Na$_{2}$CdSe$_{2}$ (I-42d) was studied in HSE06, where its volume equals 26 Å³ per atom.